First-principles data

compound, symmetry, method, remark, result
ordered FrAu3Se0.5S1.5, Cm, PBEsol, -, "orientationally averaged electronic relative permittivity εr,∞ 6.113; static refractive index n(0) averaged over directions 2.473"
ScLuSe2BrCl, Pmm2, LDA, without LO-TO splitting, highest optical phonon frequency at Γ 299 cm-1
ordered CuBS0.5Te0.5Se, C2, Hartree-Fock, doubtful: it includes the strain energy of another functional's geometry, mixing energy relative to Cu2B2SSe3 and Cu2B2STe3 in the C2 structure 17.90 meV per atom
AuAgK6O2, P-6m2, r²SCAN50, -, atomic volume 33.2 Å^3/atom
Cu2GeS3, Imm2, TM, -, electronic DOS in a window of about ±0.2 eV centered on the Fermi energy 0.076 states/eV per atom
ordered La2Al2Se0.5S0.5, C2/m, HISS, -, atomic volume 26.1 Å^3/atom
IrKS2, R3m, HSE06, without LO-TO splitting, highest optical phonon frequency at Γ 350 cm-1
ordered CaHf0.5Zr0.5P2, P2/m, MACE-MPA-0 (machine-learned potential), -, atomic volume 21.1 Å^3/atom